| crystal | system | functional | ground-state Bader charge of O [e] | Bader atomic charge q(O) in the core-hole final state, hole charge counted [e] | adsorbate Bader electron gain in the core-hole state (overstates charge transfer) |
|---|---|---|---|---|---|
| chlorinated m-HfO₂(1̄11) slab with Cl densities of 2.3 nm⁻² (terminal) and 6.9 nm⁻² (bridging) | O atom (bonded to C, and to Hf of the surface) of intact adsorbed HCOOH, adsorbed at a surface density of 0.76 × 10¹⁴ per cm² | r2SCAN on r2SCAN+rVV10 geometries | -1.24 | -0.72 | 0.17 |